Calculated properties

Sc4Ir2Au (space group #166), magnesium-for-scandium substitution (11-fold site), 1 in 16 by LDA => density of states within about 0.4 eV of the Fermi level 0.586 states/eV per atom
Zn2IrPd5 (space group #65) by PET-MAD-S 1.6 (machine-learned potential) => volume 14 Å³/atom
CaP (space group P-62m), Pb substituting for P (site 1 of 2), 1 in 18 by optB86b-vdW (remark: doubtful) => net spin moment of the cell 0.498 μB, largest spin moment on one atom 0.145 μB
Cs2AgCoCl6 (space group #164) by SevenNet-l3i5+D3(BJ) (machine-learned potential) => formation energy -1.3 eV/atom
LiMgH3 (space group R-3), Cd substituting for Li, 1 in 8 by PBEsol => substitution energy 2.9 eV
CoMnO3 (space group #148), vanadium-for-manganese substitution, 1 in 8 by r2SCAN => lattice constant a 4.912 Å, lattice constant c 13.65 Å, mean distance from the doped site to its 6 nearest neighbours 1.930 Å, change in volume per atom 0.422 %
TaNb3W3Mo (space group #160), neutral antisite niobium on the tungsten sublattice (next to 1 Mo, 4 Nb, 3 Ta and 6 W), 32-atom cell by r2SCAN => density of states within about 0.4 eV of the Fermi level 0.759 states/eV per atom
ZrSn3SSe7 (space group #1), neutral antisite sulfur on the selenium sublattice (site 1 of 7), 24-atom cell, from the pure elements by r2SCAN+rVV10+SOC (remark: doubtful: it includes the strain energy of another functional's geometry) => formation energy -0.4 eV
TlCoCl3 (space group #194) by PBEsol+DMFT => largest lasting moment of a d shell in the paramagnet 2.868 μB, largest instantaneous moment of a d shell 2.892 μB
VPd6Au2 (space group #12) by r2SCAN (remark: doubtful: it includes the strain energy of another functional's geometry) => formation energy -0.2 eV/atom
Cs2LiCoC6N6 (space group #225), neutral vacancy on the carbon sublattice, 32-atom cell by r2SCAN => theoretical widest gap near the Fermi level 3.179 eV, theoretical gap between filled and empty levels 3.179 eV
CaAg2Zn2 (space group #139), (100)-oriented surface, 6.2 Å film by HSE06 (remark: doubtful: it includes the strain energy of another functional's geometry) => surface energy 0.8 J/m2
MoPd3 (space group #139), (100)-oriented surface, 7.7 Å film by PBEsol => surface energy 2.4 J/m2
PdNi2Si3 (space group #99), tin-for-silicon substitution (site 1 of 6), 1 in 24 by r2SCAN+SOC (remark: doubtful: it includes the strain energy of another functional's geometry) => substitution energy 1.2 eV
MgZn3SeTe3 (space group #25), neutral interstitial magnesium, 32-atom cell, from the pure elements by LDA (remark: doubtful: it includes the strain energy of another functional's geometry) => formation energy 0.8 eV
Sc6Pd5In (space group #12) by PBEsol => density of states within about 0.4 eV of the Fermi level 0.737 states/eV per atom
MgIr2Sn2, (10-10) slab, about 12 Å thick (on the ordered crystal's own axes) by optB88-vdW => work function 4.8 eV
Sr2Ir, (110) slab, about 8 Å thick, with Co for the outermost Ir by PBEsol => work function 2.8 eV
La6ZnIn (space group I4/mmm) by PBEsol => volume 31 Å³/atom
Rb3AuSn4 (space group #59) by HSE06 => lattice constant a 7.296 Å, lattice constant b 13.34 Å, lattice constant c 6.642 Å, density 4.768 g/cm³, mean distance to the nearest neighbour 3.119 Å, shortest distance between two atoms 2.813 Å
Cu2AlBS4 (space group #82), (100)-oriented surface, 7.6 Å film by r2SCAN+rVV10 => electron affinity 4.3 eV
HfTa2Se6 (space group C2/m), sheet, 1 layer by optB88-vdW => work function 5.1 eV
MgZnSiGeO6 (space group #8) by rSCAN => hole mass (harmonic mean over directions) 1.485 m_e
Ir2Ga9 (space group #7), silicon-for-gallium substitution (site 4 of 9), 1 in 36 by r2SCAN => density of states within about 0.4 eV of the Fermi level 0.206 states/eV per atom